Simulation summary

the reaction MoH2Cp2* → MoH2(Cp)* + (Cp)* on Mo(321) precovered with 10.8 H per nm², 1.67 nm² cell
functional: optB88-vdW//rev-vdW-DF2
remark: the same calculation in rev-vdW-DF2 missed its lab check on clean surfaces' barriers
ETS − E(gas-phase reactant): -2.66 eV
transition-state energy relative to that on the clean surface, both referenced to the gas phase: 1.68 eV